{"formula": "CsAlPo2", "sg": "C2/c", "xc": "r2SCAN + spin-orbit coupling", "valence spin splitting [meV]": 0.00, "valence spin splitting coefficient α [eV Å]": 0.00, "conduction spin splitting [meV]": 0.00, "conduction spin splitting coefficient α [eV Å]": 0.00}
{"formula": "CsMgSbTe3", "sg": "Cmc21", "xc": "r2SCAN + spin-orbit coupling", "valence spin splitting [meV]": 18, "conduction spin splitting [meV]": 14, "conduction spin splitting coefficient α [eV Å]": 0.08}
{"formula": "Na2TiSi4O11", "sg": "I4/m", "xc": "r2SCAN + spin-orbit coupling", "valence spin splitting [meV]": 0.00, "valence spin splitting coefficient α [eV Å]": 0.00, "conduction spin splitting [meV]": 0.00, "conduction spin splitting coefficient α [eV Å]": 0.00}
{"formula": "BiCuS2", "sg": "Pm", "xc": "r2SCAN + spin-orbit coupling", "valence spin splitting [meV]": 26, "conduction spin splitting [meV]": 10}
{"formula": "RbIn2TaBr8", "sg": "P2/m", "xc": "r2SCAN + spin-orbit coupling", "valence spin splitting [meV]": 0.00, "valence spin splitting coefficient α [eV Å]": 0.00, "conduction spin splitting [meV]": 0.00, "conduction spin splitting coefficient α [eV Å]": 0.00}
{"formula": "Sn4TeSe3", "sg": "Pm", "xc": "r2SCAN + spin-orbit coupling", "valence spin splitting [meV]": 64, "conduction spin splitting [meV]": 52}
{"formula": "TlNbB2O6", "sg": "Pna21", "xc": "r2SCAN + spin-orbit coupling", "valence spin splitting [meV]": 0.00, "conduction spin splitting [meV]": 0.00, "conduction spin splitting coefficient α [eV Å]": 0.09}
{"formula": "Tl2Ca3O6", "sg": "Pbam", "xc": "r2SCAN + spin-orbit coupling", "valence spin splitting [meV]": 0.00, "valence spin splitting coefficient α [eV Å]": 0.00, "conduction spin splitting [meV]": 0.00, "conduction spin splitting coefficient α [eV Å]": 0.00}
{"formula": "La3As2O7Cl", "sg": "P42/mnm", "xc": "r2SCAN + spin-orbit coupling", "valence spin splitting [meV]": 0.00, "valence spin splitting coefficient α [eV Å]": 0.00, "conduction spin splitting [meV]": 0.00, "conduction spin splitting coefficient α [eV Å]": 0.00}
{"formula": "SnSbS2Br", "sg": "P21/m", "xc": "r2SCAN + spin-orbit coupling", "valence spin splitting [meV]": 0.00, "valence spin splitting coefficient α [eV Å]": 0.00, "conduction spin splitting [meV]": 0.00, "conduction spin splitting coefficient α [eV Å]": 0.00}
{"formula": "Sr4Zr3O10", "sg": "I4/mmm", "xc": "r2SCAN + spin-orbit coupling", "valence spin splitting [meV]": 0.00, "valence spin splitting coefficient α [eV Å]": 0.00, "conduction spin splitting [meV]": 0.00, "conduction spin splitting coefficient α [eV Å]": 0.00}
{"formula": "CH3CsN2O", "sg": "P212121", "xc": "r2SCAN + spin-orbit coupling", "valence spin splitting [meV]": 0.00, "conduction spin splitting [meV]": 0.00}